Task: estimate the PBEsol result for ordered TiIn0.5Al0.5 (P4/mmm, #123).
Answer: elastic Debye temperature θ_D 435.0 K